{"compound": "F6Li2Sn", "space_group": "P42/mnm, #136", "system": "(001) surface, slab thickness = 13.8 Å", "method": "DFT (LDA)", "ionization potential (IP) [eV]": 8.74}